With r²SCAN on r²SCAN+rVV10 geometries, we obtain for reacted InMe3 (split into C2H6In (on Ge) and CH3 (on Ge)) on clean Ge(100)-p(2×2) with buckled dimers (coverage 0.78 per nm²) (remark: other products may be lower) a change in vacuum level on adsorption (after minus before) of -0.48 eV.

Calculations on tetragonal (P42/nmc) ZrO2 with Zn on 3.12% of the cation sites and compensating vacancies on 1.56% of the O sites (clamped to the polar phase's (111) plane at -2% biaxial strain, in its own lowest orientation, one quasi-random Zr31ZnO63 cell) with DFT (LDA) (remark: the same calculation in r2SCAN+rVV10 missed its lab check) yield a tr(ε^S)/3 (static, relative) of 38.1, a static κ normal to the film at fixed strain, fourfold axis about 55° off the film normal of 47.5, a minimum principal value of the static relative permittivity tensor at fixed strain of 21.1, a median principal value of the static relative permittivity tensor, constant strain of 35.7 and a maximum principal static dielectric constant, strain-clamped of 57.3.

With DFT (PBEsol), we obtain for wurtzite-phase ZnO (stress-free) a static relative permittivity εr normal to c at constant strain of 10.02 and a static relative permittivity εr along c at constant strain of 10.86.

Calculations on 3C-SiC:Al (F-43m, 1.56% of C sites, [Al] = 7.6×10²⁰ cm⁻³) (periodic array of neutral dopants, at the undoped r2SCAN lattice, no spin-orbit coupling) with DFT (r2SCAN) (remark: not checked against measurements) yield a calculated mean energy of the second-lowest minority-spin impurity band in the gap (above the valence band edge) of 1.44 eV, a calculated bottom of the second-lowest minority-spin impurity band in the gap (above the valence band edge) of 1.31 eV, a calculated top of the second-lowest minority-spin impurity band in the gap (above the valence band edge) of 1.59 eV, a filling of the second-lowest minority-spin impurity band in the gap of 52 %, a share on Al of the second-lowest minority-spin impurity band in the gap of 20 % and a site-projected weight on the neighbors of Al (second in-gap impurity band from the bottom, minority spin) of 30 %.

Calculations on a shorted capacitor of wurtzite AlN (0001) between IrO2-ended SrIrO3(001) electrodes (8 cation planes thick, cubic perovskite SrIrO3 strained to fit the film, single domain, at the interface that the polarization points toward) with r²SCAN+rVV10 (remark: not checked against measurements; an electrode reconstructed; an interface reacted) yield an interplanar distance from the film's interfacial cation layer to the nearest electrode plane of 2.09 angstrom, a corrugation of the electrode plane nearest the film of 3.74 angstrom, a Bader charge per unit area of the electrode half nearer the interface of -8.79 e/nm², an average Bader charge per N atom in the film's outermost N layer of -2.20 e and a signed distance from the film's outermost cation plane to its outermost nitrogen atom (outward positive) of 2.73 angstrom.

Calculations on the Σ19 (32-50) twin boundary in WC-type TaN with DFT (r2SCAN) (remark: a lower structure may exist) yield a r_min(N–N) of 2.65 angstrom, a d_min(N-Ta) of 2.10 angstrom and a r_min(Ta–Ta) of 2.73 angstrom.

With rev-vdW-DF2, we obtain for Ru(acac)(CO) adsorbed on Ru/Si-terminated CsCl-type RuSi(110) (acac: acetylacetonate) a smallest bond length between Ru of the adsorbate and Si of the surface of 2.27 angstrom, a shortest bond between an Ru atom of the adsorbate and an Ru atom of the surface of 2.85 angstrom, a smallest bond length between C of the adsorbate and Ru of the surface of 2.07 angstrom, a maximum C–C bond distance in the adsorbate of 1.50 angstrom, a longest Ru-O bond length in the adsorbate of 2.19 angstrom and a longest C-O bond length in the adsorbate of 1.27 angstrom.

With DFT (r2SCAN), we obtain for an O atom (bonded to 3 Ga; 3.13 Å from the defect) at an O vacancy holding one H (charge -1; as H on metal; the missing O was bonded to 3 Ga; nearest metals Ga at 1.1 Å, Ga at 1.6 Å, Ga at 2.5 Å, Ga at 3.1 Å and Ga at 3.4 Å) in a-Ga2O3 (remark: such values missed their lab check; a learned potential made the glass; metals trap two of the electrons, and in HSE06 such forms are almost never as stable as charge +1) a ¹⁷O NMR quadrupolar coupling parameter C_Q of 6.16 MHz and an electric field gradient asymmetry parameter of 0.42.

With unimolecular rate theory on r²SCAN-D4//PBE0-D3(BJ), we obtain for gaseous Ru(CO)5 (10 Pa in 100 Pa of N2) (remark: the same calculation in ωB97M-V missed its lab check on main-group rates) a log10 of the upper limit to the total single-step unimolecular decomposition rate in s⁻¹ at 100 °C of -1.8, a log10 of the upper limit to the total single-step unimolecular decomposition rate in s⁻¹ at 200 °C of 2.2, a log10 of the upper limit to the total single-step unimolecular decomposition rate in s⁻¹ at 300 °C of 4.2, a log10 of the upper limit to the total single-step unimolecular decomposition rate in s⁻¹ at 400 °C of 5.2 and a T at which k_uni,max = 0.01 s⁻¹ (upper bound, all one-step unimolecular decomposition channels) of 95 °C.

Calculations on MoO2Cl2 adsorbed on a full inhibitor layer of 1-hexyne (bound by BuCCH → C6H9* + ½ H2; 5.6 per nm²), less one molecule per cell, on bare TiN(100) (1.78 nm² cell) with rev-vdW-DF2//r²SCAN+rVV10 (remark: not checked against measurements; it binds more strongly between the inhibitors) yield a molecular adsorption energy, E(surface + molecule) − E(surface) − E(molecule) of -0.55 eV.

Calculations on an indium substitutional on aluminum (In_Al) in aluminum arsenide (neutral) with DFT (PBEsol) yield a diagonal element of the isotropic on-site force-constant matrix of In of 8.9 eV/Å².

Calculations on a C atom (in CH3In; bonded to 3 H and In) of reacted InMe3 (split into CH3In (on Ir) and 2 × CH3 (on Ir)) on bare Ir(111) surface (coverage 0.98 per nm²) with RPBE ΔSCF on r²SCAN+rVV10 geometries (remark: not checked against measurements; other products may be lower; a charge-transfer final state, so the main line may lie higher) yield a ΔEB(C 1s) relative to gas-phase TMIn (C bound to 3 H and In), with Φ of the adsorbate-free surface added to the adsorbate's EB of -0.25 eV.